Computed values

Crystal & Case & Method & Remark & Reaction energy for uptake of the ligand [eV] \\
\hline
HfF4(100) with a single HfF4 unit added & reaction Hf(CH3)2* + F* + CH4(g) → Hf(CH3)3* + HF(g) at the added Hf atom (originally bonded to 6 F), 1.52 nm² cell & RPBE//r2SCAN+rVV10 & not checked against measurements & 1.29 \\